Calculated properties

Crystal & Symmetry & Theory & Calculated bandgap [eV] \\
\hline
MgAsP & C222, orthorhombic & DFT (PBEsol) & 0.94 \\
ZrCuAl & Imma & HISS & 0.00 \\